r2SCAN+rVV10 gives a two-dimensional crystal of Pt1 Se10 Sn2 V2 in Cm (number of layers: 2) (remark: not the ground state) a mean nearest-neighbour distance of 2.542 Å, a thickness excluding van der Waals radii of 9.166 Å and a mean spacing of neighbouring layers of 5.990 Å.